When H_i near SiO2/4H-SiC on the polar (0001) and (0001̄) faces (model 3) (0.1 Å into the amorphous SiO2 from interface 2, the C face, (000-1), of 4H-SiC against SiO2, bonded to 1 C at charge +1, bonded to 1 Si at charge -1) is calculated with TASK (remark: one site in one model; shallow levels aren't counted; its depth differs with its charge), the stable charge with the Fermi level at the VBM of 4H-SiC is 1 e and the stable charge with the Fermi level at the CBM of 4H-SiC is -1 e.